Simulation summary

* ligand redistribution RuCl₄(g) + AlH₃(g) → RuHCl₃(g) + AlH₂Cl(g): ωB97X-D3(BJ) (remark: a ground state's spin is unsure) d(Ru-Cl) for the reacting bond of reactant 1 2.16 Å, Mayer bond order in reactant 1 of the Ru–Cl bond involved in the reaction 1.10, first reactant's Hirshfeld charge on ruthenium 0.51 e
* gaseous RuCl(OH)⁻, quartet, anion of: chloro(hydroxo)ruthenium: ωB97X-D3(BJ) interatomic distance d(Ru-Cl) 2.316 Å, interatomic distance d(Ru-O) 1.980 Å, Cl–Ru–O angle 180 °
* intermediate of the gas-phase abstraction RuCl2(CO)3 + H → RuCl(CO)3 + HCl, doublet, with both the old and the new bonds, off the path: ωB97X-D3(BJ) Ru–Cl separation for the bond that undergoes scission in the reaction 2.53 Å, Mayer bond index of the Ru-Cl bond that the reaction cleaves 0.43, H-Cl bond distance (bond that forms during the reaction) 1.34 Å, Mayer bond order of the H–Cl bond formed in the reaction 0.80
* gaseous RuClBr3, name: tribromochlororuthenium: ωB97X-D3(BJ) interatomic distance d(Ru-Cl) 2.160 Å, ruthenium–bromine distance (centre to ligand) 2.295 Å, Br–Ru–Br angle 108 °, Br–Ru–Cl angle 111 °